Simulation summary

crystal & system & method & remark & result \\
\hline
the transition state for diffusion of B into the Si/Ti-terminated TiSi(210) surface & axes b < c < a, 1.0 B atoms/nm², between its most stable site up to 2.15 Å deep and that 2.15 to 4.3 Å deep & rev-vdW-DF2 & - & B height above the topmost atoms of the clean surface -4.00 angstrom; B–Si nearest-neighbour distance 1.98 angstrom; B–Ti nearest-neighbour distance 2.01 angstrom; partial charge on B from Bader analysis -1.53 e \\
adsorbed B atom on RuAl(110) with mixed Al–Ru termination & B coverage 1.3 atoms/nm², lowest-energy site & rev-vdW-DF2 & - & B height above the topmost atoms of the clean surface 1.20 angstrom; B–Ru nearest-neighbour distance 1.95 angstrom; partial charge on B from Bader analysis -0.17 e \\
transition state for B diffusion into Co/Si-terminated CoSi₂(110) & B areal density 1.2 nm⁻², path endpoints: lowest-energy sites on the surface and up to 2.15 Å below it & rev-vdW-DF2 & - & B height above the topmost atoms of the clean surface 0.15 angstrom; B–Co nearest-neighbour distance 1.89 angstrom; B–Si nearest-neighbour distance 1.96 angstrom; partial charge on B from Bader analysis -0.82 e \\
subsurface B interstitial in Si-terminated C49-TiSi₂(021) & axes a < c < b, 1.2 B atoms/nm², most stable site 2.37 to 4.73 Å deep & rev-vdW-DF2 & the real surface would probably be partly covered by its own adatoms; a host atom moved far off its site & B height above the topmost atoms of the clean surface -3.40 angstrom; B–Si nearest-neighbour distance 1.98 angstrom; partial charge on B from Bader analysis -1.73 e \\